First-principles data

Within HSE06, a near-interface H-decorated C_Si defect in the polar-face SiO2/4H-SiC stack (depth 6.4 Å in the 4H-SiC, SiO2 on C-face (000-1), interface 2) (remark: one site in one model; the passivant doesn't stay bonded at the defect; not checked against measurements) is found to have a ΔE_b (positive if bound) with respect to H_i 7.0 Å deep in the 4H-SiC, E_F = E_VBM(4H-SiC) of 1.42 eV and a ΔE_b (positive if bound) with respect to H_i 7.0 Å deep in the 4H-SiC, E_F at midgap(4H-SiC) of 1.47 eV.